According to r2SCAN, B on Ga's site next to interstitial N in wurtzite GaN (P63mc) (charge +1, Cs symmetry, atom: the defect's B, with 4 N as neighbours) has a highest local vibrational mode (LVM) frequency with only this atom allowed to move of 704 1/cm, a single-atom vibrational frequency along the axis of intermediate stiffness with all other atoms frozen of 678 1/cm and a lowest vibrational wavenumber from the single-atom partial Hessian (all other atoms frozen) of 634 1/cm. According to PBEsol, the Al–N complex (Al_B–N_B) in hexagonal BN (at the measured lattice, charge +2, C1 symmetry, atom: the defect's N, with 3 N as neighbours) has a highest local vibrational mode (LVM) frequency with only this atom allowed to move of 1162 1/cm.